crystal  space group  case  method  remark  result
orthorhombic (Pca2_1) HfO$_{2}$(111) ferroelectric capacitor with Ru(0001) electrodes at zero bias  -  8 cation layers, hexagonal close-packed Ru strained into lattice match with the film, sharp-interface monodomain model, P relative to Fm-3m fluorite  LDA on r2SCAN+rVV10 geometries  the same calculation in HSE06 missed its lab check  electron barrier Φ$_{e}$ at the interface with negative bound polarization charge 1.74 eV; conduction-band offset from the electrode Fermi level (P toward the interface) 1.95 eV; hole injection barrier at the electrode from which the polarization points away 2.54 eV; p-type SBH (polarization into the interface) 2.33 eV
β-Si3N4  P63/m  Tc on Si's site, charge +1, spin 1, about Cs symmetry, nucleus: Si with 4 N at 1.71 to 1.75 Å, 3.13 Å from the atom with the most spin  DD-PBE0 on HSE06 geometries  -  Voronoi spin population of the atom 0.008 electrons
otherwise clean AlAs(110) surface  -  reaction Al(CH3)2* → AlCH3* + CH3* (decomposition of an adsorbed fragment; the group's CH3 moves to a surface Al atom that is bonded to its site, and its Al atom bonds to a surface As atom that is two bonds from its site) at two bonded surface atoms (Al-CH3 and As-Al(CH3)2), in-plane supercell area 1.36 nm²  RPBE//r2SCAN+rVV10  r2SCAN+rVV10 missed its lab check on barriers; the surface rearranged as it relaxed  energy barrier from a local minimum to a saddle point, largest along the path 0.25 eV; reverse barrier 0.40 eV
the reaction AlHCl2* → AlHCl* + Cl* on Al-terminated Ni2Al3(10-11)  -  -  harmonic transition-state theory on optB88-vdW//rev-vdW-DF2  the same calculation in rev-vdW-DF2 missed its lab check on barriers  decadic logarithm of the forward rate coefficient in s⁻¹ at 200 °C 7.4; decadic logarithm of the forward rate coefficient in s⁻¹ at 300 °C 8.3; decadic logarithm of the forward rate coefficient in s⁻¹ at 400 °C 9.0; lg(k$_{rev}$/s⁻¹) at 300 °C, site-normalised, unit coverages 7.7; log10 of the reaction probability per incident gas molecule at 300 °C 0.0